First-principles data

[DFT-r2SCAN] amorphous InGaZnO4 (cooled at 3 K/ps), O atom (bonded to 2 Ga and 1 Zn; 2.76 Å from the defect) at an O vacancy holding one H (charge +1; as H on metal; the missing O was bonded to 2 In and 1 Ga; nearest metals Ga at 1.8 Å, In at 2.0 Å, In at 2.4 Å, Zn at 3.2 Å and Zn at 3.3 Å) (remark: not checked against measurements; a learned potential made the glass; without the cell's charged background, about 0.2 eV higher per unit of positive charge; with the core hole its sign may differ): ΔEB(O 1s, initial state) with respect to the pristine-film O average = 0.32 eV, defect-induced initial-state shift in the O 1s binding energy of the same atom = 0.21 eV